Simulation summary

MgGa2Se2Te2 [C2, no. 5], under biaxial strain of +1% in the (100) plane / DD-RSH-CAM / theoretical bandgap energy: 2.6 eV
AlIn3S6 [Cm] / r2SCAN / electron effective mass m*: 0.33 m_e
LaTiIr2Ga [I-4m2, no. 119] / PBEsol / elastic tensor component C33: 212.3 GPa / elastic tensor component C44: 12.98 GPa / free-carrier plasma energy averaged over all directions: 3.459 eV / Drude ħω_p (ab-plane component): 3.849 eV / Drude plasma energy ħω_p along the c axis: 2.503 eV / (ρλ)_avg over directions: 14.84 10⁻¹⁶ Ω m²
InAl2BSb4 [Amm2, no. 38] / PBEsol / atomic volume: 27 Å³ per atom
Rb2SeCl4IBr [I4mm, no. 107] / PBEsol / electron effective mass m*: 0.40 m_e
Ga3AlP2Sb2 [R3m, no. 160], using the Ga3AlAs2Sb2 cell parameters / r2SCAN / theoretical bandgap energy: 0.0 eV
Na2LiSb [P63/mmc, no. 194] / PBEsol / hole effective mass (harmonic mean over directions): 0.318 m_e / GH: 17.66 GPa / Young's modulus E in the Hill approximation: 42.29 GPa / elastic tensor component C11: 53.44 GPa / elastic tensor component C12: 11.89 GPa / elastic tensor component C13: 7.72 GPa
Au4InSn3 [Pmm2, no. 25], using the Au4AgSn3 cell parameters / r2SCAN / lowest ω_opt(Γ) (< 0 if imaginary): 33.11 cm-1
Ti4RhPd [P4/mmm] / mBEEF / atomic volume: 15 Å³ per atom
BeZn3S2Se2 [Cmm2, no. 35], under biaxial strain of -0.5% in the (001) plane / DD-PBE0 / theoretical bandgap energy: 3.4 eV
ordered Sn0.25Ge0.75O [I4mm, no. 107] / r²SCAN+rVV10 / frequency of the highest optical mode at Γ in the computed cell: 573.6 cm-1
half-Heusler HfPtGe [F-43m], +3.6% uniaxial strain along [001], other dimensions held / PBEsol / theoretical bandgap energy: 1.0 eV
Ru3Ni3Ge2Si [P-62m, no. 189] / PBEsol / lowest ω_opt(Γ) (< 0 if imaginary): 140.5 cm-1
Ba2Mg3Ge [R-3m, no. 166] / SevenNet-0 (machine-learned potential) / elastic tensor component C44: 13.19 GPa / polycrystalline Poisson's ratio ν (Hill average): 0.295 / longitudinal wave speed cL in a polycrystal: 3.372 km/s / transverse wave speed cT in a polycrystalline solid: 1.819 km/s / Debye temperature (elastic): 194.5 K
MgCd3Te4 [P3m1], +2% uniaxial strain along [1-100], other dimensions held / r2SCAN / lowest ω_opt(Γ) (< 0 if imaginary): 24.81 cm-1
Nb5Ru [P4/mmm, no. 123], +0.8% axial strain in the [100] direction / HSE06 / density of states within about 0.2 eV of the Fermi energy: 0.666 states/eV per atom / energy relative to the unstrained structure: 0.637 meV atom⁻¹ / σ (uniaxial, tension positive): 0.826 GPa